Computed values

CsLiWO$_4$ (F$\bar{4}$3m) by r²SCAN+rVV10 → shear modulus μ 14.5 GPa, Young's modulus (Y) 38.7 GPa
YPt$_3$Ga$_2$ (P6/mmm) by r²SCAN → net magnetization 0.00 μB per atom